Computed values

## Zr2NiS4 in Cm, (010) surface, 7.3 Å film
HSE06 hybrid DFT results
⟨dNN⟩: 2.301 Å
geometric slab thickness excluding atomic radii: 6.093 Å
shortest interatomic contact: 2.130 Å

## CaMnF6 in C2/m, (100) surface, 11.7 Å film
HSE06 hybrid DFT results
⟨dNN⟩: 1.849 Å
geometric slab thickness excluding atomic radii: 11.50 Å
shortest interatomic contact: 1.729 Å

## MgTi4O8 in F-43m, (001) surface, 8.4 Å film
r2SCAN meta-GGA results
⟨dNN⟩: 1.929 Å
geometric slab thickness excluding atomic radii: 6.369 Å
shortest interatomic contact: 1.841 Å

## AuNb in Cmme, (100) surface, 5.4 Å thick
r2SCAN meta-GGA results
⟨dNN⟩: 2.787 Å
geometric slab thickness excluding atomic radii: 3.924 Å
shortest interatomic contact: 2.715 Å

## Ir2RhAl8 in Immm, (001) surface, 11.4 Å film
r2SCAN meta-GGA results
⟨dNN⟩: 2.520 Å
geometric slab thickness excluding atomic radii: 9.611 Å
shortest interatomic contact: 2.412 Å

## AuZr4As in P4/mcc, (101) surface, 4.2 Å thick
r2SCAN meta-GGA results
⟨dNN⟩: 2.778 Å
geometric slab thickness excluding atomic radii: 2.866 Å
shortest interatomic contact: 2.712 Å

## marcasite FeS2 in Pnnm, (100) surface, 11.0 Å film
r2SCAN meta-GGA results
⟨dNN⟩: 2.160 Å
geometric slab thickness excluding atomic radii: 10.56 Å
shortest interatomic contact: 2.099 Å

## CuNiCo4 in P3m1, (11-20) surface, 6.1 Å thick
DFT (PBEsol) results
⟨dNN⟩: 2.367 Å
geometric slab thickness excluding atomic radii: 4.903 Å
shortest interatomic contact: 2.303 Å

## ScRh3 in Pm-3m, (111) surface, 6.7 Å film
r2SCAN meta-GGA results
⟨dNN⟩: 2.697 Å
geometric slab thickness excluding atomic radii: 4.481 Å
shortest interatomic contact: 2.687 Å

## IrNaS2 in P-3m1, (11-20) surface, 7.3 Å thick
r2SCAN meta-GGA results
⟨dNN⟩: 2.415 Å
geometric slab thickness excluding atomic radii: 5.614 Å
shortest interatomic contact: 2.262 Å

## RhCoBaGe2 in I-4m2, (100) surface, 8.1 Å thick
r2SCAN meta-GGA results
⟨dNN⟩: 2.522 Å
geometric slab thickness excluding atomic radii: 6.309 Å
shortest interatomic contact: 2.225 Å

## PtY2As2, (11-20)-oriented film, ~8 Å thick, indexed on the ordered crystal's axes, outermost Pt replaced by Ni
DFT (PBEsol) results
⟨dNN⟩: 2.584 Å
thickness t measured between outermost atomic centres: 6.554 Å
substituent–host NN distance in the slab: 2.381 Å

## CoFe4Mn in P3m1, (11-20) surface, 3.6 Å thick
DFT (PBEsol) results
remark: doubtful
⟨dNN⟩: 2.194 Å
geometric slab thickness excluding atomic radii: 2.247 Å
shortest interatomic contact: 2.132 Å

## monoclinic wolframite-type WCuO4 in P2/c, (001) surface, 10.0 Å thick
HSE06 hybrid DFT results
remark: not the ground state
⟨dNN⟩: 1.820 Å
geometric slab thickness excluding atomic radii: 9.323 Å
shortest interatomic contact: 1.730 Å

## AuScY2 in Imm2, (100) surface, 3.6 Å thick
r2SCAN meta-GGA results
⟨dNN⟩: 2.827 Å
geometric slab thickness excluding atomic radii: 2.209 Å
shortest interatomic contact: 2.731 Å

## Cs3Cl2Br in P-3m1, (10-10) surface, 8.6 Å film
r2SCAN meta-GGA results
⟨dNN⟩: 3.290 Å
geometric slab thickness excluding atomic radii: 6.974 Å
shortest interatomic contact: 3.237 Å

## NiTa4P in P4/mcc, (101) surface, 7.6 Å thick
r2SCAN meta-GGA results
⟨dNN⟩: 2.512 Å
geometric slab thickness excluding atomic radii: 6.353 Å
shortest interatomic contact: 2.396 Å

## CuPt in I41/amd, (001) surface, 15.2 Å thick
r2SCAN meta-GGA results
⟨dNN⟩: 2.658 Å
geometric slab thickness excluding atomic radii: 13.29 Å
shortest interatomic contact: 2.646 Å

## AgGaO2 in Pna21, (010) surface, 10.6 Å film
HSE06 hybrid DFT results
⟨dNN⟩: 1.931 Å
geometric slab thickness excluding atomic radii: 9.614 Å
shortest interatomic contact: 1.751 Å

## InPd, (001)-oriented film, thickness ≈ 10 Å, Al substituted for the outermost In
DFT (PBEsol) results
⟨dNN⟩: 2.616 Å
thickness t measured between outermost atomic centres: 8.215 Å
substituent–host NN distance in the slab: 2.496 Å

## AuCs2Br7 in I4/mmm, (100) surface, 11.9 Å thick
HSE06 hybrid DFT results
⟨dNN⟩: 2.761 Å
geometric slab thickness excluding atomic radii: 11.69 Å
shortest interatomic contact: 2.445 Å

## Ru2BaAs2, (101)-oriented film, ~8 Å thick, indexed on the ordered crystal's axes, outermost As replaced by Bi
DFT (PBEsol) results
⟨dNN⟩: 2.617 Å
thickness t measured between outermost atomic centres: 7.609 Å
substituent–host NN distance in the slab: 2.641 Å

## CaNi3Sb2 in C2/m, (100) surface, 7.1 Å film
r2SCAN meta-GGA results
⟨dNN⟩: 2.521 Å
geometric slab thickness excluding atomic radii: 5.897 Å
shortest interatomic contact: 2.359 Å

## SnPb3S2Se2 in P4/mmm, (110) surface, 8.9 Å thick
r2SCAN meta-GGA results
⟨dNN⟩: 2.903 Å
geometric slab thickness excluding atomic radii: 6.000 Å
shortest interatomic contact: 2.850 Å

## Nb3Ti in Fm-3m, (110) surface, 4.6 Å thick
r2SCAN meta-GGA results
⟨dNN⟩: 2.660 Å
geometric slab thickness excluding atomic radii: 2.191 Å
shortest interatomic contact: 2.649 Å

## ZrBaP2 in R-3m, (11-20) surface, 9.8 Å thick
r2SCAN meta-GGA results
⟨dNN⟩: 2.746 Å
geometric slab thickness excluding atomic radii: 8.637 Å
shortest interatomic contact: 2.509 Å

## Zn2AuTi, (110)-oriented film, thickness ≈ 9 Å, Mg substituted for the outermost Zn
DFT (PBEsol) results
⟨dNN⟩: 2.654 Å
thickness t measured between outermost atomic centres: 8.291 Å
substituent–host NN distance in the slab: 2.769 Å

## Rh3Ta in P63/mmc, (0001) surface, 6.6 Å thick
r2SCAN meta-GGA results
⟨dNN⟩: 2.648 Å
geometric slab thickness excluding atomic radii: 4.369 Å
shortest interatomic contact: 2.615 Å

## AlNiCoTa in F-43m, (110) surface, 8.3 Å thick
r2SCAN meta-GGA results
⟨dNN⟩: 2.467 Å
geometric slab thickness excluding atomic radii: 6.349 Å
shortest interatomic contact: 2.408 Å

## CaBaAsF in P4/nmm, (101) surface, 8.4 Å thick
HSE06 hybrid DFT results
⟨dNN⟩: 2.728 Å
geometric slab thickness excluding atomic radii: 7.898 Å
shortest interatomic contact: 2.521 Å

## Pd6CuZn2 in Fmmm, (100) surface, 8.0 Å film
r2SCAN meta-GGA results
⟨dNN⟩: 2.557 Å
geometric slab thickness excluding atomic radii: 6.083 Å
shortest interatomic contact: 2.534 Å

## Ti4NbCo5 in P4/mmm, (110) surface, 8.2 Å film
DFT (PBEsol) results
⟨dNN⟩: 2.431 Å
geometric slab thickness excluding atomic radii: 6.405 Å
shortest interatomic contact: 2.312 Å